Computed values

* CaGa2Al2 in I4/mmm: r2SCAN mean interband ε2 from 800 to 2500 nm 19
* LaMnNiGe2 in I-4m2: r2SCAN mean interband ε2 from 800 to 2500 nm 18
* CuAu2GeSe4 in I-4: r2SCAN mean interband ε2 from 800 to 2500 nm 9.9
* Zn3Pt2RhZr3 in No. 189: r2SCAN mean interband ε2 from 800 to 2500 nm 41